Task: estimate the r2SCAN+rVV10 result for monolayer NbOI2 in the NbOI2-type structure (ε_xx = ε_yy = +2%, uniform P → −P switching in a fixed cell) (remark: not checked against measurements).
Answer: switching barrier 68.73 meV per 8-atom cell